Simulation summary

Formula & Case & Functional & Remark & Result \\
\hline
bare Ta(110) slab & surface Ta atom (bonded to H and 10 Ta, and to O of the adsorbate; level with the adsorbate-free surface's top heavy atom) beside reacted H2O (split into OH (on Ta) and H (on Ta)), adsorbed at an areal density of 0.81/nm² & r2SCAN ΔSCF on r2SCAN+rVV10 geometries & other products may be lower & Ta 4f7/2 BE (vs. E$_{F}$, one-point calibration to experiment) 22.24 eV; Ta 4f7/2 binding energy shift relative to the substrate peak 0.67 eV; ΔBE_initial(Ta 4f7/2) vs. substrate peak 0.75 eV; final-state contribution to the Ta 4f7/2 core-level shift relative to the substrate peak -0.08 eV \\
distorted cubic TaN(100) without adsorbates & surface Ta atom (bonded to 5 N, and to Xe of the adsorbate; 0.7 Å below the adsorbate-free surface's top heavy atom) beside reacted XeF2 (split into Xe (on Ta) and 2 × F (on Ta)), adsorbed at an areal density of 0.65/nm² & r2SCAN ΔSCF on r2SCAN+rVV10 geometries & its lab check passed, but had no case like this; the thin slab distorts; the surface is metastable, as it has a lower form; the slab is probably too thin, so it may be 0.4 eV off; its calibration, in a metal, may not carry over; other products may be lower & Ta 4f7/2 BE (vs. E$_{F}$, one-point calibration to experiment) 23.99 eV \\
Al$_{2}$O$_{3}$(0001) (α phase, clean surface) & Ta atom (in C8H24N4Ta; bonded to 4 N, and to O of the surface) of reacted Ta(NMe2)5 (split into C8H24N4Ta (on Al and O) and C2H6N (on Al)), adsorbed at an areal density of 0.73/nm² & HSE06 ΔSCF on r2SCAN+rVV10 geometries & its lab check passed, but had no case like this; its calibration, in a metal, may not carry over; other products may be lower; less sure, as electrons probably drifted into a level that the hole pulls down; less sure for a transition metal in a compound & Ta 4f7/2 core ionization energy (relative to the vacuum level of the surface with no adsorbate, calibrated using one experimental peak) 31.04 eV \\